compound & symmetry & system & theory & remark & result \\
\hline
niobium monosulfide (NbS) & No. 109 & - & PET-MAD-S 1.6 (machine-learned potential) & - & lowest Γ-point phonon frequency excluding acoustic modes (imaginary reported as negative) 126.6 cm⁻¹ \\
GaInTe & No. 156 & uniaxial strain ∥ [0001]: +2%, transverse dimensions constant & PET-OMAD-S (machine-learned potential) & - & lowest Γ-point phonon frequency excluding acoustic modes (imaginary reported as negative) 68.04 cm⁻¹ \\
Al3BP3Sb & P3m1 & - & GGA-PBEsol & - & lowest Γ-point phonon frequency excluding acoustic modes (imaginary reported as negative) 43.78 cm⁻¹ \\
BiSbAs2 & R3m & +1% uniaxial strain along [1-100] & rVV10 & - & lowest Γ-point phonon frequency excluding acoustic modes (imaginary reported as negative) 37.18 cm⁻¹ \\
chromium monogermanide (CrGe) & No. 198 & - & r²SCAN & - & lowest Γ-point phonon frequency excluding acoustic modes (imaginary reported as negative) 119.6 cm⁻¹ \\
YMg2SbO6 & No. 148 & - & r²SCAN & - & lowest Γ-point phonon frequency excluding acoustic modes (imaginary reported as negative) 166.2 cm⁻¹; average ε_∞ 3.334; static refractive index n(0) averaged over directions 1.826; birefringence (n_e − n_o) 0.006 \\
layered MoLiO2 & No. 166 & under 6 GPa pressure & PET-OMat-S (machine-learned potential) & - & lowest Γ-point phonon frequency excluding acoustic modes (imaginary reported as negative) 276.9 cm⁻¹ \\
SnCuRhHf & No. 216 & - & HSE & - & lowest Γ-point phonon frequency excluding acoustic modes (imaginary reported as negative) 107.6 cm⁻¹ \\
InCd2AgS4 & No. 121 & biaxially strained by -1.5% in the (001) plane & LDA & - & lowest Γ-point phonon frequency excluding acoustic modes (imaginary reported as negative) 41.47 cm⁻¹ \\
tellurium disulfide (TeS2) & No. 5 & sheared by +4.5% between the [001] and [010] axes & HSE06+D3 & - & lowest Γ-point phonon frequency excluding acoustic modes (imaginary reported as negative) 107.7 cm⁻¹ \\
TiAs2S6 & R3 & +1.5% biaxial strain in the (0001) plane & BEEF-vdW & - & lowest Γ-point phonon frequency excluding acoustic modes (imaginary reported as negative) 88.72 cm⁻¹ \\
Ni3Al & Fm-3m & - & PET-OMat-S (machine-learned potential) & - & lowest Γ-point phonon frequency excluding acoustic modes (imaginary reported as negative) 185.8 cm⁻¹ \\
GaCu2Pt & No. 123 & - & GGA-PBEsol & doubtful: differences from other cells or methods may come from unequal k-meshes, smearings or other settings & lowest Γ-point phonon frequency excluding acoustic modes (imaginary reported as negative) 114.0 cm⁻¹ \\
HfAg3F7 & No. 8 & - & GGA-PBEsol & - & lowest Γ-point phonon frequency excluding acoustic modes (imaginary reported as negative) 31.90 cm⁻¹; average ε_∞ 3.243; static refractive index n(0) averaged over directions 1.801 \\
Ba2CuO2F2 & I4/mmm & +3.6% shear strain between [110] and [001] & GGA-PBEsol & - & lowest Γ-point phonon frequency excluding acoustic modes (imaginary reported as negative) 82.49 cm⁻¹ \\
NbCu3 & Pm-3m & - & SevenNet-0 (machine-learned potential) & - & lowest Γ-point phonon frequency excluding acoustic modes (imaginary reported as negative) 138.2 cm⁻¹ \\